When the CH3C(C)(CH3)NH2* fragmentation step giving CH3C(C)CH3* + NH2* on an Mo(110) slab is calculated with r2SCAN+rVV10//rev-vdW-DF2 (remark: not checked against measurements), the reaction energy at infinite separation of the adsorbed species is -0.62 eV. We ran transition-state theory on optB88-vdW//r2SCAN+rVV10 on the reaction Hf(NMe2)4 → C8H23HfN4* + H* (by C-H scission; Hf(NMe2)4 = tetrakis(dimethylamido)hafnium) at a full inhibitor layer of butanoic acid (bound by nPrCOOH → C4H7O2* + ½ H2; 6.3 per nm²), less one molecule per cell, on clean ruthenium (0001) surface (1.57 nm² surface unit cell, gas-phase pressure of 10 Pa) (remark: not checked against measurements; a product has no bond to the surface, and might desorb; with estimated vibrations) and found that its log10 of the backward rate constant (s⁻¹) at 250 °C is 3.0. We ran LAK on YPd2Ge (Pnma) (r2SCAN structure, axes c < b < a) and found that its a-axis ρ₀λ figure of merit in the constant-mean-free-path approximation is 34.4 ×10⁻¹⁶ Ω m², its (ρ₀λ)_b, constant mean free path is 22.1 ×10⁻¹⁶ Ω m², its ρλ along the c axis at constant λ is 53.9 ×10⁻¹⁶ Ω m² and its ρλ product (constant mean free path, from the direction-averaged conductivity) is 32.3 ×10⁻¹⁶ Ω m². We ran scalar-relativistic CCSD(T) on a free pair of neutral selenium and barium atoms (lowest-energy state found, with respect to the isolated atoms) (remark: not checked against measurements) and found that its potential energy of interaction with the atoms 2.2 Å apart is -1.300 eV and its potential energy of interaction with the atoms 2.4 Å apart is -2.965 eV. We ran PBEsol ΔSCF on r2SCAN+rVV10 geometries on a C atom (in C6H18HfN3; bonded to 3 H and N; one of 6 alike) of the adsorbed product of the step Hf(NMe2)4 → Hf(NMe2)3* + NMe2* on unpassivated germanium (100) in the p(2×2) tilted-dimer structure (surface concentration Γ = 0.78 nm⁻²) (remark: not checked against measurements; the product may have lower forms) and found that its C 1s XPS chemical shift vs. C bonded to 3 H and one N in gaseous tetrakis(dimethylamido)hafnium is -0.47 eV. When S on Si's site in 4H-SiC (P63mc) (on the quasi-cubic site of Si, net spin 1 μB at charge -1 and 0 μB at charge -2) is calculated with r2SCAN (remark: one charge would lose its carrier to a band; such barriers missed their lab check, and real ones can be far lower), the classical electron trapping barrier from configuration-coordinate potential energy curves, defect charge -1 before capture is 0.13 eV and the nonradiative electron capture barrier in the Marcus approximation, charge state -1 before capture is 0.12 eV. When gaseous AlBr3(OMe2)⁻ (doublet, in loosely held pieces, anion of: tribromo(dimethyl ether)aluminium) is calculated with ωB97X-D3(BJ), the zero-point energy EZP is 2.284 eV. We ran LC-ωPBE-D3(BJ)/SMD//B3LYP-D4 on the aqueous cleavage of the Si-H bond of Si(OH)-H on an edge of a ten-atom cage cut from silicon and capped with H, as on a (100) face (a cluster model of silicon) by HF (3 further explicit waters, etchant at 1 mol/L, an alternative to the lowest path found, associative path) (remark: this method missed its lab check) and found that its largest free energy barrier at 25 °C measured from the reactants or any preceding minimum is 79.4 kJ/mol. When perovskite CaTiO3 with 2 Hf for Ti in 8 formula units (one quasi-random cell, stress-free, space group P21) is calculated with r2SCAN+rVV10 (remark: not checked against measurements), the oxygen character of the valence-band-edge states is 0.94 and the relative contribution of Ti orbitals to the CB edge is 0.94. We ran ωB97M-V//ωB97X-D3(BJ) on the gas-phase dissociation Pb(OH)3⁺ → Pb(OH)2 + OH⁺ (remark: not checked against measurements) and found that its dissociation energy at 0 K is 5.16 eV. We ran r2SCAN with semicore states on an O atom (bonded to 3 Ga at 1.85 to 1.98 Å) in amorphous In-Ga mixed oxide with a molar In-to-Ga ratio of 1:2 (pristine structure from quench run 2) (remark: such values missed their lab check; a learned potential made the glass) and found that its ¹⁷O NMR quadrupolar coupling parameter C_Q is 6.56 MHz. We ran LAK on r2SCAN geometries on an In atom (bonded to 6 O at 2.10 to 2.26 Å) (the higher in coupling of 2 such) in non-crystalline In–Ga–Zn oxide with [In]:[Ga]:[Zn] = 10:1:1 (pristine structure from quench run 1) (remark: such values missed their lab check, which had only other elements; a learned potential made the glass) and found that its indium-115 quadrupolar coupling C_Q is 192 MHz. When a free pair of neutral potassium and copper atoms (collision: head-on, energy: CM frame, electronic state: lowest found) is calculated with scalar-relativistic MP2 (remark: not checked against measurements), the minimum approach distance at an energy of 1 eV is 1.871 Å, the minimum approach distance at an energy of 3 eV is 1.687 Å, the minimum approach distance at an energy of 10 eV is 1.431 Å, the minimum approach distance at an energy of 30 eV is 1.194 Å, the minimum approach distance at an energy of 100 eV is 0.926 Å and the minimum approach distance at an energy of 300 eV is 0.704 Å. When Si substituting for Zr (SiZr) in baddeleyite (ZrO2) (total magnetization (μB): 0 for q = 0, 1 for q = -1, metastable minimum for q = 0) is calculated with HISS (remark: from an extrapolated curve; such values missed their lab check), the Franck–Condon shift dFC in charge state -1, from the geometry of charge state 0 is 2.25 eV and the Huang–Rhys factor in charge state -1, starting from the geometry of charge state 0 is 76. We ran B3LYP-D4/C-PCM on splitting of Si(OSiH3)2(OH)–CH3 (a cluster mimicking low-k organosilica) at the Si–C bond by HF under aqueous conditions (plus 3 explicit H2O, etchant conc. 1 M, proceeding associatively) (remark: this method missed its lab check) and found that its Gibbs free energy at 25 °C of the upper point relative to the lower point (points taken from the ωB97M-V barrier) is 189.5 kJ/mol. When C substituting for S (CS) in wurtzite CdS is calculated with r2SCAN+rVV10 with HSE06 band edges (remark: a further charge may be stable), the highest stable charge state is 3 e. When the etch step H(g) → H (on its neighbour Si), with the surface's Si-Si parted (the first reaction of H• near the Si-Si back bond of (*Si)2(*SiCl)SiCl) on Si(100)-(2×1), with one Cl on each dimer atom (1.18 nm² cell) is calculated with transition-state theory on HSE06-D3(BJ)//r2SCAN+rVV10 with a CCSD(T) cluster correction (remark: this method missed its lab check on barriers; a lower path may exist; another bond may react more easily; semilocal DFT tends to lower or remove radicals' barriers; the saddle may be that of another motion), the log10 of the rate in s⁻¹ at which a free site reacts over the barrier with the gas at 1 Torr, 25 °C is 4.2, the log10 of the rate in s⁻¹ at which a free site reacts over the barrier with the gas at 1 Torr, 250 °C is 4.7 and the log10 of the rate in s⁻¹ at which a free site reacts over the barrier with the gas at 1 Torr, 600 °C is 4.9. We ran CCSD(T)//ωB97X-D3(BJ) on the gas-phase dissociative electron attachment e⁻ + c-C3H6 → C3H5 (SMILES [CH]1CC1) + H⁻ (parent molecule: cyclopropane) (remark: not checked against measurements) and found that its thermochemical onset at 0 K is 3.89 eV. We ran RPBE//rev-vdW-DF2 on an adlayer of Cp on Si/Ti-terminated C54-TiSi2(131) (axes a < b < c) (supercell area of 1.11 nm²) (remark: not checked against measurements) and found that its mean reaction energy per adsorbate for forming the adlayer from CH4(g) and H2(g), at 0.9 nm⁻² is 5.40 eV, its mean reaction energy per adsorbate for forming the adlayer from CH4(g) and H2(g), at 1.8 nm⁻² is 5.56 eV, its mean reaction energy per adsorbate for forming the adlayer from CH4(g) and H2(g), at 2.7 nm⁻² is 6.13 eV and its mean reaction energy per adsorbate for forming the adlayer from CH4(g) and H2(g), at 3.6 nm⁻² is 6.52 eV. We ran B3LYP-D4/C-PCM on the second intermediate that forms as the H2PO4⁻ ion splits the Si–N bond of an aqueous SiF3-NHSiH3 cluster used to model Si3N4 (3 further explicit waters, etchant at 1 mol/L, associative path; at this point: adduct) and found that its Si–N distance to the leaving group is 1.939 Å, its d(Si–O) of the new bond is 1.644 Å and its ∠(new bond, bond to LG) is 89 degrees. We ran scalar-relativistic MP2 on a free pair of neutral bromine and bismuth atoms (CM-frame energies, classical scattering off the repulsive wall of the lowest electronic state found) (remark: not checked against measurements) and found that its σm at 100 eV is 5.52 Å², its σm at 300 eV is 3.50 Å², its σm at 1000 eV is 1.98 Å² and its σm at 3000 eV is 1.08 Å². When a Zn atom (neighbours O at 1.87, 1.91 and 1.92 Å; H at 1.76 Å; nearest metal Zn at 2.81 Å; 1.76 Å from the defect) at interstitial H (charge 0; as H on metal; nearest metals Zn at 1.7 Å, Zn at 1.8 Å, Ga at 2.6 Å, Ga at 3.3 Å and Zn at 3.3 Å) in low-density non-crystalline InGaZnO4 (mass density 5.53 g/cm³) is calculated with LAK on r2SCAN geometries (remark: a learned potential made the glass; the isotropic part lacks core polarization; this form is never the stable one in HSE06), the ⁶⁷Zn isotropic hf coupling is -37.8 MHz, the principal ⁶⁷Zn HFCC (smallest in magnitude) is -22.6 MHz, the intermediate-magnitude ⁶⁷Zn A-tensor principal component is -38.7 MHz and the largest-magnitude principal component of the zinc-67 hyperfine interaction is -52.0 MHz. When one Ir atom on free-standing pristine monolayer 1T-PtS2 is calculated with RPBE on r2SCAN+rVV10 geometries (remark: not checked against measurements; a trap on the path costs more to leave), the out-of-plane migration barrier through the layer from the landing site is 2.09 eV. When Nb substituting for Si (NbSi) in quartz (SiO2) (P3221) (overall spin moment 1 μB when the defect charge is 0, 2 μB when it is -1) is calculated with DD-r2SCAN (remark: such values missed their lab check), the emission FWHM at 0 K for electron capture in charge state 0 is 0.63 eV and the emission bandwidth at 0 K for hole capture by a center of charge -1 is 0.65 eV. We ran HSE06 on r2SCAN geometries on an O atom (bonded to 3 In and 1 Ga; 3.62 Å from the defect) at interstitial H (charge +1; as a hydroxyl; nearest metals In at 2.5 Å, In at 2.6 Å, In at 2.8 Å, Ga at 3.1 Å and In at 3.1 Å) in non-crystalline In–Ga–Zn oxide with [In]:[Ga]:[Zn] = 4:1:1 (remark: such values missed their lab check; a learned potential made the glass) and found that its ¹⁷O NMR quadrupolar coupling parameter C_Q is 2.60 MHz. We ran PBE0-D3(BJ)/SMD//B3LYP-D4 with no outer waters on the aqueous conversion of [MnCl3(H2O)2]⁻ (trigonal bipyramidal, sextet) to [MnCl3(H2O)3]⁻ (octahedral, sextet) (any H2O consumed or released counted as liquid water) (remark: not checked against measurements) and found that its standard-state Gibbs free energy change (25 °C) is 18.0 kJ/mol. When a supported Ir_3 cluster on bare AlN(10-10) (no reaction with the surface) is calculated with r2SCAN+rVV10 (remark: this method missed its lab check), the energy of the heaped or upright form less the flat-lying form is 1.13 eV. When an O atom (bonded to C, and to Co of the surface) of intact adsorbed HCOOH on adsorbate-free Co(0001) (surface concentration Γ = 1.19 nm⁻²) is calculated with r2SCAN on r2SCAN+rVV10 geometries, the ground-state partial charge on O from Bader analysis is -1.21 e, the Bader charge on O in the core-hole state, including the charge of the hole is -0.76 e and the increase in the adsorbate's Bader electron population with the core hole (an overestimate of the charge transfer) is 0.74. We ran CCSD(T)//PBE0-D3(BJ) on the gas-phase reaction TiHBr3 → TiBr2 + HBr (remark: not checked against measurements) and found that its enthalpy change of the reaction at 298 K is 229.7 kJ/mol. We ran r2SCAN+rVV10 on the band of the Hf-O stretch of OH bonded to two Hf (mixed with the skeletal bend at Hf bonded to three Cl and three O; one mode per cell) at the reacting site before the step O-H* + O-HfCl3* → (O)2HfCl2* + HCl (earlier: HfCl4 binds at O-H and loses Cl as HCl) on hydroxylated monoclinic HfO2(-111), with 2.3 terminal OH and 2.3 bridging OH per nm² (1.3 nm² cell) (remark: less sure, as it couples to atoms that were held) and found that its contribution of the assigned motion to the band is 44 %. We ran r2SCAN-D4//ωB97X-D3(BJ) on the electron-impact fragmentation of SeH(NH2) gas into the cation Se(NH2)⁺ and the atomic anion H⁻ (remark: not checked against measurements) and found that its thermochemical onset at 0 K is 10.64 eV. We ran r2SCAN on a defect pair of Al substituting for Ga and the N self-interstitial (Al(Ga)–N(i)) in wurtzite GaN (charge -1, C1 symmetry, local vibrational mode: the 2nd highest of 8) and found that its Δω_harm (¹⁴N → ¹⁵N at the defect N) is -10.5 cm⁻¹.